Computed values

Formula & Case & Functional & Remark & Result \\
\hline
an O vacancy in a stack of monoclinic HfO2(001) between TaC(001) electrodes & 4.7 Å from the electrode's outer plane at interface 2, in the monoclinic HfO2, at a site bonded to 3 Hf, 7.5×10¹³ per cm² & r2SCAN & one site in one model & number of Bader electrons that the electrode gains from the defect 0.46; shortest distance across the vacancy, Hf-Hf 3.39 Å \\
interstitial N in a stack of orthorhombic Hf0.5Zr0.5O2 between TiN(111) electrodes & 1.4 Å from the electrode's outer plane at interface 1, 6.3×10¹³ per cm² & r2SCAN & one site in one model & number of Bader electrons that the electrode gains from the defect -0.94; length of the N atom's shortest bond, to Ti 2.13 Å; Bader charge of the N atom -1.83 e \\
interstitial hydrogen in an amorphous Ta$_{2}$O$_{5}$ stack between TiN(001) electrodes & 1.1 Å from the electrode's outer plane at interface 1, 8.6×10¹³ per cm² & LAK & one site in one model & number of Bader electrons that the electrode gains from the defect 0.34; Bader charge of the H atom 0.41 e \\
W on Si's site in a stack of amorphous SiO2 between W(110) electrodes with 1.8 more O per nm² & 2.2 Å from the electrode's outer plane at interface 1, at a site bonded to 4 O, 8.8×10¹³ per cm² & LAK & one site in one model; the defect moves or rebonds away from this site; includes another atom's leaving its site; unstable Bader basins & number of Bader electrons that the electrode gains from the defect -0.13; Bader charge of the W atom 1.91 e \\
substitutional La at the Al site in amorphous Al$_{2}$O$_{3}$ between two Mo(110) electrodes & 2.7 Å from the electrode's outer plane at interface 1, at a site bonded to 4 O, 8.9×10¹³ per cm² & LAK & one site in one model & number of Bader electrons that the electrode gains from the defect -0.17; Bader charge of the La atom 2.04 e \\
Si on Hf's site in a stack of amorphous HfO2 between Pt(111) electrodes & 3.2 Å from the electrode's outer plane at interface 1, in the amorphous HfO2, at a site bonded to 6 O, 9.9×10¹³ per cm² & LAK & one site in one model; run without spin & number of Bader electrons that the electrode gains from the defect -0.04; Bader charge of the Si atom 3.34 e \\
La_Zr in the TiN(001)/m-ZrO$_{2}$(010)/TiN(001) stack & 2.7 Å from the electrode's outer plane at interface 1, at a site bonded to 1 N + 6 O, 9.2×10¹³ per cm² & HSE06 & one site in one model & number of Bader electrons that the electrode gains from the defect -0.45; Bader charge of the La atom 2.21 e \\
interstitial O in a stack of amorphous Al2O3 between TiN(001) electrodes with 5.2 more O per nm² & 1.7 Å from the electrode's outer plane at interface 1, 8.6×10¹³ per cm² & r2SCAN & one site in one model; the defect moves or rebonds away from this site; includes another atom's leaving its site & number of Bader electrons that the electrode gains from the defect -1.52; length of the O atom's shortest bond, to Al 1.7 Å; Bader charge of the O atom -1.30 e \\
O vacancy in a sandwich of amorphous HfO$_{2}$ between Ti$_{3}$AlC(001) electrodes & 2.1 Å from the electrode's outer plane at interface 2, at a site bonded to 2 Hf + 1 Ti, 7.2×10¹³ per cm² & PBEsol & one site in one model & number of Bader electrons that the electrode gains from the defect 0.03 \\
magnesium on hafnium's site in a stack of monoclinic HfO$_{2}$(010) sandwiched between TiN(001) electrodes with 3.7 more oxygen atoms per nm² & 3.2 Å from the electrode's outer plane at interface 1, in the monoclinic HfO2, at a site bonded to 6 O, 9.4×10¹³ per cm² & HSE06 & one site in one model & number of Bader electrons that the electrode gains from the defect -0.74; Bader charge of the Mg atom 1.76 e \\
Si in place of Hf in the a-HfO$_{2}$ stack between W(110) electrodes, with an added 6.2 O/nm² & 3.2 Å from the electrode's outer plane at interface 1, in the amorphous HfO2, at a site bonded to 7 O, 8.8×10¹³ per cm² & LAK & one site in one model & number of Bader electrons that the electrode gains from the defect 0.15; Bader charge of the Si atom 3.33 e \\
Ti on Hf's site in a stack of amorphous HfO2 and amorphous SiO2 between TiN(001) electrodes with 1.7 more O per nm² & 2.1 Å from the electrode's outer plane at interface 1 (with the amorphous HfO2), at a site bonded to 1 N + 6 O, 8.6×10¹³ per cm² & HSE06 & one site in one model & number of Bader electrons that the electrode gains from the defect -0.19; Bader charge of the Ti atom 2.21 e \\
La on Zr's site in a stack of orthorhombic Hf0.5Zr0.5O2 between W(001) electrodes with 6.0 more O per nm² & 2.7 Å from the electrode's outer plane at interface 1, at a site bonded to 7 O, 7.5×10¹³ per cm² & r2SCAN & one site in one model & number of Bader electrons that the electrode gains from the defect -0.62; length of the La atom's shortest bond, to O 2.3 Å; Bader charge of the La atom 2.09 e \\
C_O substitution in the TaN(001)/amorphous SiO$_{2}$/TaN(001) sandwich containing 4.0 extra O per nm² & 2.3 Å from the electrode's outer plane at interface 1, at a site bonded to 1 Si + 1 Ta, 8.0×10¹³ per cm² & HSE06 & one site in one model & number of Bader electrons that the electrode gains from the defect -0.23; Bader charge of the C atom -1.70 e \\
Ru on Al's site in a stack of amorphous Al2O3 between Ru(0001) electrodes & 2.0 Å from the electrode's outer plane at interface 1, at a site bonded to 3 O + 2 Ru, 10.5×10¹³ per cm² & HSE06 & one site in one model; includes a false magnetism of the electrode & number of Bader electrons that the electrode gains from the defect -0.78; Bader charge of the Ru atom 0.78 e \\
Nb substituting for Hf in a stack of monoclinic HfO$_{2}$(010) sandwiched between Mo(110) electrodes with 5.6 extra O atoms/nm² & 3.2 Å from the electrode's outer plane at interface 1, in the monoclinic HfO2, at a site bonded to 7 O, 9.4×10¹³ per cm² & PBEsol & one site in one model & number of Bader electrons that the electrode gains from the defect 0.28; Bader charge of the Nb atom 2.66 e \\
O vacancy in a sandwich of monoclinic HfO$_{2}$(001) between TaN(001) electrodes & 2.0 Å from the electrode's outer plane at interface 1, at a site bonded to 2 Hf + 1 Ta, 7.5×10¹³ per cm² & HSE06 & one site in one model; the defect moves or rebonds away from this site; unstable Bader basins & number of Bader electrons that the electrode gains from the defect 1.27 \\
an O vacancy in a stack of amorphous Al2O3 between TaN(001) electrodes with 4.8 more O per nm² & 2.0 Å from the electrode's outer plane at interface 1, at a site bonded to 2 Al + 1 Ta, 8.0×10¹³ per cm² & PBEsol & one site in one model; includes another atom's leaving its site & number of Bader electrons that the electrode gains from the defect 0.81 \\
H on O's site in a stack of amorphous SiO2 between TiN(001) electrodes with 1.7 more O per nm² & 2.0 Å from the electrode's outer plane at interface 1, at a site bonded to 2 Si + 1 Ti, 8.6×10¹³ per cm² & HSE06 & one site in one model & number of Bader electrons that the electrode gains from the defect -0.45; Bader charge of the H atom -0.71 e \\
Nb in place of Si in the a-SiO$_{2}$ stack between Mo(110) electrodes, with an added 1.8 O/nm² & 2.6 Å from the electrode's outer plane at interface 1, at a site bonded to 4 O, 8.9×10¹³ per cm² & HSE06 & one site in one model & number of Bader electrons that the electrode gains from the defect -0.23; Bader charge of the Nb atom 2.14 e \\
an O vacancy in a stack of amorphous HfO2 between Ru(0001) electrodes & 2.2 Å from the electrode's outer plane at interface 1, at a site bonded to 3 Hf + 1 Ru, 10.5×10¹³ per cm² & HSE06 & one site in one model; run without spin & number of Bader electrons that the electrode gains from the defect 0.96 \\
interstitial F atom in a stack of amorphous SiO$_{2}$ between two Ru(0001) electrodes, with 1.1 excess O atoms per nm² & 8.2 Å from the electrode's outer plane at interface 1, in the amorphous SiO2, 10.5×10¹³ per cm² & r2SCAN & one site in one model; includes another atom's leaving its site & number of Bader electrons that the electrode gains from the defect -0.35; Bader charge of the F atom -0.87 e; length of the F atom's shortest bond, to Si 1.58 Å \\
substitutional N at the O site in amorphous ZrO$_{2}$ between two Pt(111) electrodes & 1.0 Å from the electrode's outer plane at interface 1, at a site bonded to 1 Pt + 3 Zr, 9.9×10¹³ per cm² & PBEsol & one site in one model; the defect moves or rebonds away from this site & number of Bader electrons that the electrode gains from the defect 0.04; Bader charge of the N atom -0.85 e \\